Simulation summary

Task: estimate the DFT-PBEsol result for Ru2Pt in Immm.
Answer: electronic density of states near the Fermi level (within about 0.4 eV) 0.946 states/eV per atom

Q: What does DFT-PBEsol give for neutral germanium on the gallium site (Ge(Ga)) (next to 9 Ga and 3 Ge) in Ga3Ge2 (gallium germanide) in R-3m, no. 166 (35-atom host supercell)?
A: The electronic density of states near the Fermi level (within about 0.4 eV) is 0.441 states/eV per atom.

Q: What does DFT-PBEsol give for a phosphorus-on-carbon substitution (P(C)) in C2SiTa in P-4m2, no. 115 (sublattice concentration 1/16)?
A: The electronic density of states near the Fermi level (within about 0.4 eV) is 0.451 states/eV per atom.

Q: What does DFT-PBEsol give for a tin-on-arsenic substitution (Sn(As)) in rock-salt lanthanum arsenide (dopant: Sn, 25%) (remark: doubtful)?
A: The electronic density of states near the Fermi level (within about 0.4 eV) is 0.443 states/eV per atom.

Q: What does DFT-PBEsol give for a nickel-on-copper substitution (Ni(Cu)) in SrCuP (strontium copper phosphide) in P6_3/mmc, no. 194 (dopant: Ni, 12.5%)?
A: The electronic density of states near the Fermi level (within about 0.4 eV) is 0.208 states/eV per atom.

Q: What does optB88-vdW give for a neutral selenium vacancy (V(Se)) in Cd3SeTe2 in C2, no. 5 (24-atom host supercell)?
A: The electronic density of states near the Fermi level (within about 0.4 eV) is 0.034 states/eV per atom.

Task: estimate the DFT-PBE result for a bismuth-on-tin substitution (Bi(Sn)) in GaSn intermetallic in I-4m2, no. 119 (sublattice concentration 1/16).
Answer: electronic density of states near the Fermi level (within about 0.4 eV) 0.503 states/eV per atom

Q: What does PBE+U give for a neutral Cu vacancy in CaCuO2 in P4/mmm (32-atom cell)?
A: The electronic density of states near the Fermi level (within about 0.4 eV) is 0.186 states/eV per atom.